Calculated properties

- antiperovskite La3InN (Pm-3m): r²SCAN plasma energy 3.1 eV, root mean square Fermi speed 0.47 ×10⁶ m/s, states of both spins at Fermi level 0.44 per eV per atom, electron phonon coupling lambda 0.33, transport electron phonon coupling 0.34, phonon energy below which half of the transport coupling lies 13 meV
- TaAs (I41md), mobile electrons: r2SCAN+SOC (remark: The undoped crystal's own electrons and holes change the coefficient by 10 μV/K or more up to 10²⁰ per cm³ at 300 K, up to 10²⁰ at 600 K and up to 10²¹ at 900 K, and the second set's often at heavier doping and lower temperature too. Those values, of which some even have their sign reversed, hang on the overlap, and on giving electrons and holes the same relaxation time. r2SCAN can close a real gap. HSE06 gives these bands no gap) highest power factor over relaxation time (300 K) 42 ×10¹⁰ W/(m K² s), highest power factor over relaxation time (600 K) 87 ×10¹⁰ W/(m K² s), highest power factor over relaxation time (900 K) 99 ×10¹⁰ W/(m K² s)